Calculations on the Ti-Mn-Co compound Ti4MnCo3 (P4/mmm) with r2SCAN meta-GGA yield a total magnetic moment per atom of 0.26 μB per atom.